Calculations on Fe<sub>3</sub>Ir<sub>4</sub> intermetallic (I4/mmm, tetragonal) with r²SCAN yield a K<sub>0</sub> of 255 GPa.

With HSE, we obtain for Mg4ScAl3Cr4S16 (P2/m) a density of 2.93 g cm⁻³ and an E<sub>hull</sub> (compound itself excluded from the hull) of 11 meV per atom.

With r²SCAN, we obtain for the (0001) surface of strontium indium arsenide (SrIn<sub>2</sub>As<sub>2</sub>) (P6<sub>3</sub>/mmc, hexagonal) a surface energy of 0.9 J/m2.

Calculations on silver telluride (AgTe<sub>5</sub>) (P-1, triclinic) with r2SCAN+D4 yield a density of 6.84 g cm⁻³, an E<sub>hull</sub> (compound itself excluded from the hull) of 43 meV per atom and a density of states at the Fermi level of 0.42 per eV per atom.

Calculations on Pt15Sc16RuO56 (R-3m) with r²SCAN (remark: the magnetic order is undecided) yield a largest local moment of 1.17 μ_B and a μ<sub>0M</sub> of 0.02 T.

With DD-RSH-CAM with spin-orbit coupling, we obtain for RbSb<sub>2</sub>Se<sub>4</sub> (P-1, triclinic) a theoretical band gap of 1.7 eV.

With r²SCAN, we obtain for ScAsS (P4/nmm, tetragonal) a magnetic moment per atom of 0.0 μB/atom.

With r2SCAN+rVV10, we obtain for Na<sub>2</sub>Cu(C<sub>3</sub>H<sub>2</sub>O<sub>3</sub>N<sub>3</sub>)<sub>4</sub>·6H<sub>2</sub>O (P-1, triclinic) a cell volume per atom of 9 A^3/atom.

Calculations on zirconium copper germanide (ZrCuGe) (Pnma, orthorhombic) with r²SCAN yield a K<sub>0</sub> of 146 GPa.

With HSE, we obtain for barium bismuth oxide (Ba<sub>3</sub>Bi<sub>4</sub>O<sub>12</sub>) (Im-3m, cubic) a theoretical band gap of 0.0 eV.

With r²SCAN, we obtain for Zr<sub>3</sub>GeN<sub>2</sub> (P6<sub>3</sub>/mmc, hexagonal) a density of 7.14 g cm⁻³, an E<sub>hull</sub> (compound itself excluded from the hull) of 102 meV per atom, an atomization energy per atom of 6.57 eV atom⁻¹ and a density of states at the Fermi level of 0.31 per eV per atom.

With r2SCAN+U, we obtain for calcium manganese tin oxide (CaMnSnO<sub>4</sub>) (Pmc2<sub>1</sub>, orthorhombic) an E<sub>f</sub> of -2.4 eV atom⁻¹.